{"compound": "tetragonal MnPrO4", "space_group": "I41/amd", "system": "transition: Néel", "method": "HSE06 fit to orders", "θCW (HSE06, fit to magnetic configurations) [K]": -21}
{"compound": "triclinic Cr7P6O24", "space_group": "P-1", "system": "transition: Néel", "method": "HSE06 fit to orders", "θCW (HSE06, fit to magnetic configurations) [K]": -95}
{"compound": "rhombohedral MoV3O6", "space_group": "R3", "system": "transition: Néel", "method": "HSE06 fit to orders", "θCW (HSE06, fit to magnetic configurations) [K]": -529}
{"compound": "monoclinic WMnYNaO6", "space_group": "P21", "system": "transition: Néel", "method": "HSE06 fit to orders", "θCW (HSE06, fit to magnetic configurations) [K]": -42}
{"compound": "monoclinic Fe2CaSi4O12", "space_group": "C2", "system": "transition: Néel", "method": "HSE06 fit to orders", "θCW (HSE06, fit to magnetic configurations) [K]": -34}
{"compound": "monoclinic CrMnF5", "space_group": "C2/c", "system": "transition: Curie", "method": "HSE06 fit to orders", "θCW (HSE06, fit to magnetic configurations) [K]": 8, "experimental value": "CrMnF5 (phase not stated): Curie-Weiss temperature -16 K (magnetic susceptibility)"}
{"compound": "V4O7", "space_group": "P-1", "system": "transition: either", "method": "HSE06 fit to orders", "θCW (HSE06, fit to magnetic configurations) [K]": 34, "experimental value": "Curie-Weiss temperature -20 K (fit above the metal-insulator transition)"}
{"compound": "rhombohedral RuCo3Sr6O12", "space_group": "R32", "system": "transition: Néel", "method": "HSE06 fit to orders", "θCW (HSE06, fit to magnetic configurations) [K]": -8}
{"compound": "Cs2RuO4", "space_group": "Pnma", "system": "transition: Néel", "method": "HSE06 fit to orders", "θCW (HSE06, fit to magnetic configurations) [K]": -6}
{"compound": "monoclinic VTi2O5", "space_group": "C2/c", "system": "transition: Néel", "method": "HSE06 fit to orders", "θCW (HSE06, fit to magnetic configurations) [K]": -48}
{"compound": "cubic Sc2MnO4", "space_group": "Fd-3m", "system": "transition: Néel", "method": "HSE06 fit to orders", "θCW (HSE06, fit to magnetic configurations) [K]": -37}